First-principles data

Within DFT (r2SCAN), Ga9 Rh2 Sc3 (Immm) is found to have a bulk modulus of 116 GPa.